the gas-phase reaction HfCl4 + Si(NH2)(OSiH3)3 → Hf(NH2)Cl3 + SiCl(OSiH3)3, second reactant: a molecular model of an amino group on oxide; surface modeled: silicon oxynitride / ωB97M-V//ωB97X-D3(BJ) (remark: another of the model's groups binds in the highest saddle, which may lie too low) / Eckart tunneling factor at the highest transition state (100 °C): 1 / Eckart tunneling factor at the highest transition state (200 °C): 1 / Eckart tunneling factor at the highest transition state (300 °C): 1 / Eckart tunneling factor at the highest transition state (400 °C): 1
gas-phase protolysis Ru(EtCp)(dmpd) + HCl → Ru(EtCp)Cl + Hdmpd, Hdmpd: 2,4-dimethyl-1,3-pentadiene, dmpd: 2,4-dimethylpentadienyl / ωB97M-V//ωB97X-D3(BJ) / Eckart tunneling factor at the highest transition state (100 °C): 1 / Eckart tunneling factor at the highest transition state (200 °C): 1 / Eckart tunneling factor at the highest transition state (300 °C): 1 / Eckart tunneling factor at the highest transition state (400 °C): 1
gas-phase abstraction Ir(EtCp)(chd) + H → Ir(cyclo[CH2CHCHCHCHCH])(EtCp) + H2, chd: 1,3-cyclohexadiene / ωB97M-V//ωB97X-D3(BJ) / Eckart tunneling factor at the highest transition state (100 °C): 2.7 / Eckart tunneling factor at the highest transition state (200 °C): 1.9 / Eckart tunneling factor at the highest transition state (300 °C): 1.5 / Eckart tunneling factor at the highest transition state (400 °C): 1.4
gas-phase formation of Al(SiHCl2)(CH3)2 and H2 from AlH(CH3)2 and SiH2Cl2 by silylation / ωB97M-V//ωB97X-D3(BJ) / Eckart tunneling factor at the highest transition state (100 °C): 2.8 / Eckart tunneling factor at the highest transition state (200 °C): 1.8 / Eckart tunneling factor at the highest transition state (300 °C): 1.5 / Eckart tunneling factor at the highest transition state (400 °C): 1.3
gas-phase N2H4 activation by Co(CO)3 through oxidative addition to yield Co(NH2)2(CO)3 / ωB97M-V//ωB97X-D3(BJ) / Eckart tunneling factor at the highest transition state (100 °C): 170 / Eckart tunneling factor at the highest transition state (200 °C): 12 / Eckart tunneling factor at the highest transition state (300 °C): 4.4 / Eckart tunneling factor at the highest transition state (400 °C): 2.8
exchange reaction Rh(CH2CHCH2)3(g) + SiH2I2(g) → Rh(CH2CHCH2)2I(g) + SiH2ICH2CHCH2(g) / ωB97M-V//ωB97X-D3(BJ) / Eckart tunneling factor at the highest transition state (100 °C): 1 / Eckart tunneling factor at the highest transition state (200 °C): 1 / Eckart tunneling factor at the highest transition state (300 °C): 1 / Eckart tunneling factor at the highest transition state (400 °C): 1
the gas-phase ligand exchange GaF3 + SiH2Cl2 → GaClF2 + SiH2ClF / ωB97M-V//ωB97X-D3(BJ) / Eckart tunneling factor at the highest transition state (100 °C): 1 / Eckart tunneling factor at the highest transition state (200 °C): 1 / Eckart tunneling factor at the highest transition state (300 °C): 1 / Eckart tunneling factor at the highest transition state (400 °C): 1
gas-phase reaction Si(CH3)3(NHSi(CH3)3) + Si(OH)(OSiH3)3 → Si(OH)(CH3)3 + Si(CH3)3(NHSi(OSiH3)3), second reactant: a molecular model of a lone silanol; surface modeled: silica / ωB97M-V//ωB97X-D3(BJ) / Eckart tunneling factor at the highest transition state (100 °C): 1 / Eckart tunneling factor at the highest transition state (200 °C): 1 / Eckart tunneling factor at the highest transition state (300 °C): 1 / Eckart tunneling factor at the highest transition state (400 °C): 1
gas-phase reaction Al(CH3CH(CH3)O)(CH3)2 + cyclo[NHSiH2NHSiH2] → Al(cyclo[NSiH2NHSiH2])(CH3)2 + CH3CH(CH3)OH, second reactant: a molecular model of a silazane ring of two Si; surface modeled: silicon nitride / ωB97M-V//ωB97X-D3(BJ) / Eckart tunneling factor at the highest transition state (100 °C): 1 / Eckart tunneling factor at the highest transition state (200 °C): 1 / Eckart tunneling factor at the highest transition state (300 °C): 1 / Eckart tunneling factor at the highest transition state (400 °C): 1
exchange reaction SiHCl3(g) + SiH2I2(g) → SiHCl2I(g) + SiH2ClI(g) / ωB97M-V//ωB97X-D3(BJ) / Eckart tunneling factor at the highest transition state (100 °C): 1 / Eckart tunneling factor at the highest transition state (200 °C): 1 / Eckart tunneling factor at the highest transition state (300 °C): 1 / Eckart tunneling factor at the highest transition state (400 °C): 1
protonolysis reaction TaCl5 + (CH3)2NNH2 → Ta(CH3N(CH3)NH)Cl4 + HCl in the gas phase / ωB97M-V//ωB97X-D3(BJ) / Eckart tunneling factor at the highest transition state (100 °C): 1 / Eckart tunneling factor at the highest transition state (200 °C): 1 / Eckart tunneling factor at the highest transition state (300 °C): 1 / Eckart tunneling factor at the highest transition state (400 °C): 1
exchange reaction WOCl4(g) + AlH(CH3)2(g) → WH(O)Cl3(g) + Al(CH3)2Cl(g) / ωB97M-V//ωB97X-D3(BJ) / Eckart tunneling factor at the highest transition state (100 °C): 1 / Eckart tunneling factor at the highest transition state (200 °C): 1 / Eckart tunneling factor at the highest transition state (300 °C): 1 / Eckart tunneling factor at the highest transition state (400 °C): 1
Zn(CH3CH)(C2H5) + CH4 abstraction channel of the gas-phase Zn(C2H5)2 + CH3 reaction / ωB97M-V//ωB97X-D3(BJ) / Eckart tunneling factor at the highest transition state (100 °C): 7 / Eckart tunneling factor at the highest transition state (200 °C): 3.1 / Eckart tunneling factor at the highest transition state (300 °C): 2.1 / Eckart tunneling factor at the highest transition state (400 °C): 1.7
gas-phase reaction CH3CH2SH + SiCl(OSiH3)3 → HCl + Si(OSiH3)3(SCH2CH3), second reactant: a molecular model of a chloride; surface modeled: silica / ωB97M-V//ωB97X-D3(BJ) / Eckart tunneling factor at the highest transition state (100 °C): 1 / Eckart tunneling factor at the highest transition state (200 °C): 1 / Eckart tunneling factor at the highest transition state (300 °C): 1 / Eckart tunneling factor at the highest transition state (400 °C): 1
exchange reaction TaF5(g) + BCl3(g) → TaClF4(g) + BCl2F(g) / ωB97M-V//ωB97X-D3(BJ) / Eckart tunneling factor at the highest transition state (100 °C): 1 / Eckart tunneling factor at the highest transition state (200 °C): 1 / Eckart tunneling factor at the highest transition state (300 °C): 1 / Eckart tunneling factor at the highest transition state (400 °C): 1
gas-phase reaction WF6 + SiH(OSiH3)3 → WHF5 + SiF(OSiH3)3, second reactant: a molecular model of a hydride; surface modeled: silica / ωB97M-V//ωB97X-D3(BJ) / Eckart tunneling factor at the highest transition state (100 °C): 1 / Eckart tunneling factor at the highest transition state (200 °C): 1 / Eckart tunneling factor at the highest transition state (300 °C): 1 / Eckart tunneling factor at the highest transition state (400 °C): 1